DFT results

Formula; Theory; Result
PtSTe/WSSe van der Waals heterostructure; r2SCAN+rVV10 with HSE06 band edges; electron barrier from the lower sheet into the upper -0.430 eV
β-Al0.25In0.25Ga1.5O3/β-In0.5Al0.5GaO3 heterostructure grown on β-In0.5Al0.5GaO3(010); a dielectric-dependent hybrid + spin-orbit coupling; "electron barrier from the first layer into the second -0.0266 eV; theoretical first layer's gap 4.86 eV; theoretical second layer's gap 4.68 eV"